First-principles data

crystal; symmetry; case; method; remark; result
rhombohedral double perovskite Ba₂BiTaO₆; -; ε_[1-100] = -1%, uniaxial; MACE-MPA-0 (machine-learned potential); doubtful: the cells may differ in a second way, such as a distortion that only some of them made, so their differences needn't come from the stated change; "strain energy per atom -0.148 meV/atom; uniaxial stress (+ tensile, − compressive) -0.187 GPa"
MnFePdNi; #99; +2.25% shear, axes [100] and [001]; SevenNet-0 (machine-learned potential); -; "strain energy per atom 1.085 meV/atom; shear stress τ 1.204 GPa"